Calculated properties

Al-Pt-Cu compound Al3PtCu4 (P2/m, no. 10)
functional: optPBE-vdW
remark: doubtful: it includes the strain energy of another functional's geometry
enthalpy of formation: -0.29 eV/atom

C12H12S4 (C2/m), at 4.5 GPa
functional: r2SCAN+D3(BJ)
calculated energy gap: 1.86 eV

C14H12Ag2F6N4O4 (P-1)
functional: DD-PBE0
calculated lowest direct band-gap energy E_dir: 6.162 eV

cobalt nickel boride (Co3Ni5B8) (Cm, no. 8)
functional: GGA-PBEsol
remark: doubtful: the average over energy may be far from the value at the Fermi level itself, and can even change the other way
N(E) within ~0.4 eV of EF: 0.491 states/eV per atom

magnesium zinc tungsten oxide (MgZnW2O8) (P2, no. 3)
functional: CHGNet 0.3.0 (machine-learned potential)
bulk modulus B0: 111 GPa

Y-Ni-Cu compound YNiCu (Pmma, no. 51), biaxially strained by +1% in the (100) plane
functional: r²SCAN
V/N: 17.8 A^3/atom

V-Cu-Ni compound V2Cu3Ni3 (Pmmm, no. 47)
functional: GGA-PBEsol
net spin moment: 0.63 μ_B/atom

rubidium vanadium bromide (RbVBr3) (P6_3/mmc, no. 194)
functional: LDA
maximum site-projected spin moment: 3.104 μ_B
experiment: ordered moment = 1.53 μB (for V, neutron diffraction)

FeRu2Ga (Fm-3m), at 6 GPa
functional: LDA
V/N: 12.3 A^3/atom

Sc-Pt-Cu-Ga compound ScPtCuGa (F-43m, no. 216)
functional: HSE12s
calculated energy gap: 0.00 eV

Ca2HgO2I2 (C2/m)
functional: r²SCAN
enthalpy of formation: -1.99 eV/atom

indium gallium aluminum antimonide (InGaAl3Sb5) (Cm, no. 8), biaxially strained by -0.8% in the (001) plane
functional: GAM
strain energy: 1.114 meV per atom
average in-plane stress (tensile positive): -0.625 GPa

Eu-Cu-Al compound EuCu2Al (R-3m, no. 166)
functional: optB88-vdW+U
net spin moment: 1.80 μ_B/atom

LaScCu2O4 (P-3m1)
functional: r²SCAN
enthalpy of formation: -2.44 eV/atom

V2Mn4GeSi (P4/mmm, no. 123), P4/mmm atomic arrangement with 67% mixed pairs
functional: r2SCAN+rVV10
remark: doubtful
N(E) within ~0.4 eV of EF: 0.545 states/eV per atom
spin polarization around the Fermi energy: -78.46 %
maximum site-projected spin moment: 0.990 μ_B

Pt-Pd-Al compound PtPd2Al (P4/mmm, no. 123), cell parameters taken from PtPd2In
functional: rMS-RPBEl
calculated energy gap: 0.00 eV